Simulation summary

HgZn2Se2Te (P3m1), (11-20) surface, 8.4 Å film / HSE06 / EA: 3.96 eV
LiPF6 (Fm-3m), (110) surface, 12.9 Å film / r2SCAN+D4 / EA: 1.47 eV
ZnAlPS, (11-20) film, about 13 Å thick (on the ordered crystal's own axes), with N for the outermost P / LDA / EA: 3.82 eV
hexagonal SrAuP(11-20) surface (P63/mmc), thickness t = 8.6 Å / PBEsol / EA: 3.16 eV
monoclinic Pb3S2Se(010) surface (P21/m), thickness t = 9.0 Å / WC (remark: doubtful: the cells may differ in a second way, such as a distortion that only some of them made, so their differences needn't come from the stated change) / EA: 3.56 eV
orthorhombic WMoTe4 (Cmm2), 2D form, layer count 2 / r²SCAN / EA: 3.79 eV
tetragonal RbCaCl3(100) surface (P4/mbm), thickness t = 3.7 Å / WC / EA: 1.46 eV
ZrS2 (R-3m), sheet, 3 layers / vdW-DF3-opt1 / EA: 5.69 eV